Calculated properties

Task: estimate the r²SCAN-D4//ωB97X-D3(BJ) result for gaseous HfF2Cl2 (name: dichlorodifluorohafnium) (remark: not checked against measurements).
Answer: vertical ionization energy 11.73 eV, adiabatic ionization energy 11.38 eV, adiabatic electron affinity 0.83 eV and anion vertical detachment energy 2.39 eV

Task: estimate the B2GP-PLYP-D3(BJ)//ωB97X-D3(BJ) result for gaseous Mg(OH)2 (name: dihydroxomagnesium) (remark: not checked against measurements).
Answer: vertical ionization energy 10.68 eV, adiabatic ionization energy 10.47 eV, adiabatic electron affinity 0.29 eV and anion vertical detachment energy 0.83 eV

Q: What does PBE0-D3(BJ)//ωB97X-D3(BJ) give for gaseous Zr(SMe)4 (name: tetrakis(methanethiolato)zirconium) (remark: not checked against measurements)?
A: The vertical ionization energy is 8.39 eV, the adiabatic ionization energy is 7.88 eV, the vertical electron affinity is 0.75 eV, the adiabatic electron affinity is 1.28 eV and the anion vertical detachment energy is 1.52 eV.

Task: estimate the PBE0-D3(BJ)//ωB97X-D3(BJ) result for gaseous SiF(OMe)2 (name: fluorodimethoxosilicon) (remark: not checked against measurements).
Answer: vertical ionization energy 8.47 eV, adiabatic ionization energy 6.99 eV, vertical electron affinity 0.70 eV, adiabatic electron affinity 1.58 eV and anion vertical detachment energy 2.43 eV

Task: estimate the r²SCAN-D4//ωB97X-D3(BJ) result for gaseous SeHCl (name: chlorohydridoselenium) (remark: not checked against measurements).
Answer: vertical ionization energy 9.40 eV, adiabatic ionization energy 9.34 eV, vertical electron affinity 0.52 eV and anion vertical detachment energy 3.07 eV

Task: estimate the PBE0-D3(BJ)//ωB97X-D3(BJ) result for gaseous Ti(NH2)3(NMe2) (name: triamido(dimethylamido)titanium) (remark: not checked against measurements).
Answer: vertical ionization energy 7.97 eV, adiabatic ionization energy 7.01 eV, adiabatic electron affinity 0.18 eV and anion vertical detachment energy 0.76 eV

Q: What does PBE0-D3(BJ)//ωB97X-D3(BJ) give for gaseous Al(OEt)2 (name: diethoxoaluminium) (remark: not checked against measurements)?
A: The vertical ionization energy is 8.00 eV, the adiabatic ionization energy (the cation is rearranged) is 6.69 eV, the vertical electron affinity is 0.98 eV, the adiabatic electron affinity is 1.43 eV and the anion vertical detachment energy is 1.83 eV.

Task: estimate the PBE0-D3(BJ)//ωB97X-D3(BJ) result for gaseous Ta(O)H(OiPr)2 (name: hydridodiisopropoxooxotantalum) (remark: not checked against measurements).
Answer: vertical ionization energy 9.90 eV and adiabatic ionization energy (the cation is rearranged) 7.15 eV

Task: estimate the r²SCAN-D4//ωB97X-D3(BJ) result for gaseous NbI3 (name: niobium triiodide) (remark: not checked against measurements).
Answer: vertical ionization energy 7.28 eV, adiabatic ionization energy 7.31 eV and adiabatic electron affinity 2.45 eV

Task: estimate the PBE0-D3(BJ)//ωB97X-D3(BJ) result for gaseous GeMe2(vinyl) (name: dimethyl(vinyl)germanium) (remark: not checked against measurements).
Answer: vertical ionization energy 7.10 eV, adiabatic ionization energy 6.21 eV, vertical electron affinity 0.62 eV, adiabatic electron affinity 1.23 eV and anion vertical detachment energy 1.78 eV

Q: What does PBE0-D3(BJ)//ωB97X-D3(BJ) give for gaseous [GaI3]2 (name: gallium triiodide dimer)?
A: The vertical ionization energy is 8.70 eV.

Task: estimate the B2GP-PLYP-D3(BJ)//ωB97X-D3(BJ) result for gaseous SnCl2(NMe2)2 (name: dichlorobis(dimethylamido)tin) (remark: not checked against measurements).
Answer: vertical ionization energy 8.59 eV, adiabatic ionization energy 7.82 eV, adiabatic electron affinity 1.53 eV and anion vertical detachment energy 2.74 eV